Calculated properties

PBEsol gives NaAg4Cl5 (sodium silver chloride) (I4/mmm) a ΔHf of -0.71 eV per atom. LDA gives KCuS (potassium copper sulfide) (P-6m2) a ΔHf of -0.82 eV per atom. MS0 predicts that Tl2SnHg2Te4 (thallium tin mercury telluride) (C2/m) (remark: doubtful: it includes the strain energy of another functional's geometry) has a ΔHf of -0.19 eV per atom. r²SCAN gives CsTlTiF6 (cesium thallium titanium fluoride) (P312) a ΔHf of -3.23 eV per atom. WC gives CsAgTe (P63/mmc) a ΔHf of -0.64 eV per atom. PBEsol gives RbPtF6 (R-3m) a ΔHf of -1.77 eV per atom. HSE06 predicts that LaPtTe (lanthanum platinum telluride) (P-6m2) has a ΔHf of -1.39 eV per atom. HSE06 gives intermetallic Pd2NiSn (Fm-3m) a ΔHf of -0.45 eV per atom.